DFT results

crystal & method & remark & 0 K thermochemical limit for the reaction [eV] \\
\hline
gas-phase dissociative ionization e⁻ + TiCl3(NEtMe) → TiCl3⁺ + NEtMe + 2 e⁻ & PBE0-D3(BJ)//ωB97X-D3(BJ) & not checked against measurements & 11.97 \\